DFT results

r2SCAN run on monoclinic HfO2 in P21/c, vacancy of O, on the O site with 4 Hf neighbours at a mean 2.20 Å, net spin 1 μB at charge -1 and 2 μB at charge -2 (remark: the spin is unsure; one charge would lose its carrier to a band; this method missed its lab check) finished: (-2/-1) thermodynamic transition level above the valence band edge = 4.76 eV, (-2/-1) thermodynamic transition level below the conduction band edge = -0.17 eV
PW6B95-D3(BJ)//ωB97X-D3(BJ) run on gas-phase oxidative addition Rh(C2H4)Cp + SiH4 → RhH(C2H4)(SiH3)Cp (remark: the same calculation in ωB97M-V missed its lab check on transition metals' reaction enthalpies) finished: 298 K reaction enthalpy = -158.7 kJ mol⁻¹
r2SCAN run on corundum (Al2O3), Cl–N complex (Cl_O–N_O), net charge +2 e (remark: such values missed their lab check) finished: O 1s binding energy shift relative to defect-free bulk in the initial-state approximation (single atom 2.4 Å from the defect centre) = 0.53 eV, average initial-state O 1s core-level shift (CLS, binding-energy scale) from pristine bulk for 2 atoms in the shell 2.5 Å from the defect center, lower in value of the shell's 2 environments = 0.79 eV, initial-state chemical shift of the oxygen 1s binding energy, referenced to the perfect lattice, for the atom with the higher value of 2 distinct kinds lying 2.5 Å from the centre of the defect = 0.99 eV, O 1s binding energy shift relative to defect-free bulk in the initial-state approximation (single atom 3.0 Å from the defect centre) = 0.63 eV, O 1s binding energy shift relative to defect-free bulk in the initial-state approximation (single atom 3.1 Å from the defect centre) = 1.18 eV, oxygen 1s initial-state core-level shift (CLS) in binding energy with respect to the pristine crystal, for the one atom with the lower value among 2 inequivalent types 3.2 Å from the center of the defect = 0.69 eV
HSE06 run on wurtzite AlN alloyed with B at 25% of the cation sites, zero stress, one Al36B12N48 special quasirandom structure (SQS) (remark: not checked against measurements) finished: lattice constant a = 2.971 Å, unit-cell edge c = 4.792 Å
ωB97M-V//ωB97X-D3(BJ) run on gas-phase dissociative ionization e⁻ + TiF4(NMe3) → TiF3(NMe3)⁺ + F + 2 e⁻ (remark: not checked against measurements) finished: reaction threshold energy from thermochemistry at 0 K = 12.07 eV
r2SCAN ΔSCF on r2SCAN+rVV10 geometries run on GaP(110) (clean surface), surface Ga atom (bonded to 3 P; 0.6 Å below the surface's top heavy atom; one of 6 alike) finished: Ga 2p3/2 core-level shift with respect to the substrate line = 0.30 eV, Ga 2p3/2 CLS in the initial-state approximation, relative to the substrate peak = 0.15 eV, core-hole screening contribution to the Ga 2p3/2 BE shift relative to the substrate signal = 0.15 eV
rev-vdW-DF2 run on Ir5 cluster adsorbed on monolayer MoTe2, lowest-energy geometry found, no chemical reaction with the support (remark: the same calculation in r2SCAN+rVV10 missed its lab check) finished: average adatom–adatom binding energy per atom of the cluster, isolated-adatom reference (positive = attractive) = 1.33 eV, excess energy per atom relative to the bulk metal = 2.73 eV, cohesive energy per atom of the adsorbed cluster, including its bonding to the surface, vs. free atoms (positive = bound) = 4.98 eV
ωB97M-V/SMD//B3LYP-D4 with no outer waters run on aqueous [Zn(OH)3(H2O)]⁻, distorted tetrahedral, singlet finished: intrinsic atomic orbital (IAO) charge of the Zn atom = 1.53 e, average OH ligand charge (IAO) = -0.86 e, q_IAO(H2O ligand) = 0.04 e, intrinsic atomic orbital (IAO) charge of the most positive hydrogen = 0.425 e
r2SCAN run on HfPtAl in P-62m, r2SCAN structure finished: ρλ along the a axis at constant λ = 26.1 ×10⁻¹⁶ Ω m², (ρ₀λ)_c, constant mean free path = 8.89 ×10⁻¹⁶ Ω m², product of bulk resistivity and electron mean free path ρ_0λ (constant λ, conductivity averaged over directions) = 15.9 ×10⁻¹⁶ Ω m²
r2SCAN run on amorphous In-Ga-Zn oxide (In:Ga:Zn = 4:1:1), In atom (bonded to 5 O; to 6 O without the defect; 2.40 Å from the defect) at an O vacancy (charge 0; the missing O was bonded to 2 In and 2 Ga; nearest metals Ga at 1.5 Å, Ga at 1.7 Å, In at 2.3 Å, In at 2.4 Å and Ga at 3.4 Å) (remark: such values missed their lab check, which had only other elements; a learned potential made the glass; the structure isn't a minimum in HSE06) finished: QCC C_Q for In-115 = 254 MHz, η_Q = 0.68
rev-vdW-DF2 run on C2H5* on Rh(111), 1.01 nm² surface supercell (remark: a forced packing, past saturation) finished: mean formation energy per adsorbate at 9.9 per nm², against CH4(g) and H2(g) = 2.09 eV
transition-state theory on r2SCAN-D4//PBE0-D3(BJ) with Lindemann falloff run on the gas-phase reaction Al(N(CH3)2)2I → AlH(N(CH3)2)I + CH3NCH2 (remark: the same calculation in ωB97M-V missed its lab check on main-group rates; the saddle lies below the separated products) finished: log10 of the rate constant in s⁻¹ at 300 °C in 100 Pa of N2 = -1.0
rev-vdW-DF2 run on Al3Sc(111) slab with Al/Sc termination carrying adsorbed Al(acac)Cl2, acac: acetylacetonate (remark: this method missed its lab check) finished: surface binding energy of the adsorbate, E_b (negative if bound) = -1.88 eV, formation energy referenced to solid Al and gas-phase CH4, H2O, HCl and H2 = -0.79 eV
HSE06 run on ZnGaInO4 in P2/m, Ga–O complex (Ga_Zn–O_i), Ga and Zn ordered in rows, charge 0, spin 1/2, about C1 symmetry, nucleus: In with 6 O at 2.15 to 2.23 Å, 3.49 Å from the atom with the most spin (remark: this charge is never the stable one; the isotropic part lacks core polarization) finished: Fermi contact hyperfine parameter a of ¹¹⁵In = 2.67 MHz, b(¹¹⁵In) (A∥ = a + 2b) = 0.35 MHz
ωB97M(2)//PBE0-D3(BJ) run on gas-phase reaction SbH2(NHtBu) → SbH2 + NHtBu (remark: not checked against measurements) finished: bond dissociation enthalpy (BDE) at 298 K = 238.8 kJ mol⁻¹
r2SCAN run on CoSi in P213, unsupported (100) film with a thickness of 1.31 nm, made, 24 atomic layers, both surfaces Co/Si-terminated and cleaved 0.87 Å above the next Co/Si layer (remark: this method missed its lab check on elements' work functions; magnetic here, unlike the bulk, perhaps spuriously) finished: work function = 4.52 eV